DFT results

AgInMo2O8 in P2/c
functional: HSE06
computed band gap: 3.33 eV
measured: AgInMo2O8 (phase not stated): optical gap 2.25 eV (powder, nanostructure, hydrothermal nanosheets, from absorption edge, UV-vis diffuse reflectance)

Bi2Po5 in #166
functional: r2SCAN+D4
net moment: 0.00 μB/atom

lithium lanthanum antimonide Li3LaSb2 in #164
functional: r2SCAN
shear modulus: 32 GPa
Young's modulus: 78 GPa

calcium indium nitride Ca2InN in #63
functional: r2SCAN
resistivity at 300 K of a square wire 8 nm wide in r2SCAN: 81.7 μΩ cm

RhO2 in Pbcn
functional: r2SCAN+rVV10
width of the hyperbolic range of photon energy: 0.00 eV
chroma C*: 4
lightness L*: 64
redness a*: 3
yellowness b*: 3
least plasma energy over polarisations: 1.14 eV

Rb2Hf3O6(O2) in #2
functional: HSE06, of the electrons alone, at long wavelengths
refractive index: 1.740
birefringence: 0.204

SrTi2O5 in Cmmm
functional: r2SCAN
net moment: 0.00 μB/atom

Be4Pd2Se5S in #115
functional: r2SCAN
shear modulus: 31 GPa
Young's modulus: 84 GPa

PtAl4 in C2/m
functional: r2SCAN
net moment: 0.00 μB/atom

Hf2IrCuSn2 in P-4m2
functional: r2SCAN
net moment: 0.00 μB/atom

PbAs2O6 in #162
functional: r2SCAN+rVV10
computed band gap: 2.99 eV

magnesium copper germanide MgCuGe in #216
functional: PBEsol
shear modulus: 36 GPa
Young's modulus: 94 GPa

thallium cadmium oxide TlCd4O4 in #87, (231) facet
functional: PBEsol
surface energy: 0.53 J/m2

BeSiP2(112) in #115
functional: r2SCAN
ionization energy: 5.75 eV

(NH4)4NbW3O12 in #119
functional: r2SCAN, for the best-conducting or the mean polarisation
energy of the lowest plasmon for the best-conducting or the mean polarisation: 2.10 eV

As2S in #63
functional: r2SCAN+rVV10
volume: 25.5 Å³/atom

BaGeAs2O6 in #148
functional: HSE06
computed band gap: 4.06 eV

Ge2SbAs3 in Pbam
functional: r2SCAN
volume: 26.5 Å³/atom

CaLa2CeN4 in C2/m
functional: r2SCAN
bulk modulus: 123 GPa

Zr5CuAlTe2 in Cmc21
functional: r2SCAN+rVV10
shear modulus: 45 GPa
Young's modulus: 117 GPa

Si5As6H2 in I-43m
functional: evGW0 from r2SCAN
least direct gap by evGW0: 2.48 eV

ordered Zr0.2Ti0.8C in #166
functional: r2SCAN
phonon-limited resistivity at 300 K along the best direction in r2SCAN, with any correction for spin-orbit coupling: 16.03 μΩ cm

Ca2MgB3C3Bi in #146, temperature: 300
functional: Boltzmann equation in PET-MAD, on a structure that the potential relaxed and DFT didn't
mean width of the phonons, as a share of their frequency, at 300 K by the Boltzmann equation in a learned potential: 17.39 %

radium nitride Ra2N in #166, spin-orbit: if heavy
functional: the Boltzmann equation for a metal (on r2SCAN's electron-phonon coupling, with PBEsol's spin-orbit correction)
phonon-limited resistivity at 300 K in r2SCAN, with any correction for spin-orbit coupling: 49.50 μΩ cm
phonon-limited resistivity at 300 K along the best direction: 35.82 μΩ cm
ratio of the highest to the lowest resistivity by direction: 5.85
mean free path of electrons at 300 K in r2SCAN, with any correction for spin-orbit coupling: 13.4 nm
Drude lifetime of the electrons at 300 K in r2SCAN, with any correction for spin-orbit coupling: 21.6 fs
resistivity at 300 K of a square wire 8 nm wide in r2SCAN, with any correction for spin-orbit coupling: 66.7 μΩ cm

lithium copper antimonide LiCuSb in #216
functional: PBEsol
phonon-limited resistivity at 300 K along the best direction: 7.71 μΩ cm
ratio of the highest to the lowest resistivity by direction: 1.00
phonon-limited resistivity at 77 K by Ziman's formula: 1.21 μΩ cm
rise of the phonon-limited resistivity with temperature at 300 K: 0.368 % per K
Drude lifetime of the electrons at 300 K: 14.1 fs
plasma energy in PBEsol: 6.71 eV

lithium copper sulfide Li2Cu5S5 in #166, (0001) facet
functional: r2SCAN
work function: 5.55 eV

palladium gold hydride PdAuH in #160
functional: r2SCAN
logarithmic mean energy of the phonons that couple in r2SCAN: 18.7 meV
product of λ and the phonons' mean square energy in r2SCAN: 1201 meV²

bismuth titanium oxide Bi2Ti2O7 in #227
functional: Meep, on r2SCAN with the gap of HSE06
efficiency of a flat lens's zone at 633 nm: 69 %

Mg8Ni3Mn2O13 in P1
functional: r2SCAN
net moment: 0.08 μB/atom

Mg3W2Mo3N10 in Cmcm, (112) surface
functional: r2SCAN
work function: 4.99 eV

CaSc4B4ON2 in P-3m1, spin-orbit: if heavy
functional: phonons alone in r2SCAN, at 300 K
phonon-limited resistivity at 300 K in r2SCAN, with any correction for spin-orbit coupling: 42.56 μΩ cm
mean free path of electrons at 300 K in r2SCAN, with any correction for spin-orbit coupling: 6.8 nm

lithium nickel oxide LiNi4O5 in #87
functional: r2SCAN
bulk modulus: 187 GPa